Crystal; Symmetry; Case; Theory; Result
orthorhombic GeSi7; #35; using the SnSi7 cell parameters; r2SCAN; "average nearest-neighbor distance ⟨d_NN⟩ 2.402 angstrom; average distance from the Ge site to its 4 nearest neighbors 2.455 angstrom"
In3Al2P2Sb3; R3m; +3% uniaxial strain along [1-100], other dimensions held; r2SCAN; "average nearest-neighbor distance ⟨d_NN⟩ 2.623 angstrom; minimum distance from In to its nearest neighbors 2.574 angstrom; maximum distance from In to its first-shell neighbors 2.824 angstrom"
L12 HfPt3; #221; under biaxial strain of -2.25% in the (001) plane, other dimensions fixed; r2SCAN; "average nearest-neighbor distance ⟨d_NN⟩ 2.770 angstrom; minimum distance from Hf to its nearest neighbors 2.770 angstrom; maximum distance from Hf to its first-shell neighbors 2.802 angstrom"
trigonal Mg2ZnP2; #156; using the Mg2ZnAs2 cell parameters; r2SCAN; "average nearest-neighbor distance ⟨d_NN⟩ 2.584 angstrom; average distance from the P site to its 7 nearest neighbors 2.704 angstrom"
tetragonal LaPt2Al2; #123; using the LaPt2Zn2 cell parameters; r2SCAN; "average nearest-neighbor distance ⟨d_NN⟩ 2.685 angstrom; average distance from the Al site to its 4 nearest neighbors 2.545 angstrom"
orthorhombic InAl3As4; #38; using the InAl3P4 cell parameters; r2SCAN; "average nearest-neighbor distance ⟨d_NN⟩ 2.390 angstrom; average distance from the As site to its 4 nearest neighbors 2.417 angstrom"
orthorhombic tin(II) chloride; #19; using the GeCl2 cell parameters; rVV10; "average nearest-neighbor distance ⟨d_NN⟩ 2.742 angstrom; average distance from the Sn site to its 6 nearest neighbors 2.828 angstrom"
orthorhombic HfTiPt2W2; #44; using the HfTiNi2W2 cell parameters; r2SCAN; "average nearest-neighbor distance ⟨d_NN⟩ 2.635 angstrom; average distance from the Pt site to its 6 nearest neighbors 2.535 angstrom"